Simulation summary

At the r²SCAN level, CuPN₂ [I-42d, tetragonal] shows a density of 5.31 g/cm³ and an energy above competing phases of 25 meV/atom.
At the r²SCAN level, ordered CsHg₀.₅Cd₀.₅F₃ [Fm-3m, cubic] shows a density of 6.19 g/cm³, an energy above competing phases of 1 meV/atom and a cohesive energy of 3.28 eV/atom.
At the r²SCAN+D4 level, Se₅S [C2, monoclinic] shows a density of 4.35 g/cm³ and an energy above competing phases of 18 meV/atom.
According to r²SCAN+rVV10, KLi11B2P2(PO4)4 [Imm2] has a density of 2.26 g/cm³, an energy above competing phases of 110 meV/atom and a cohesive energy of 4.98 eV/atom.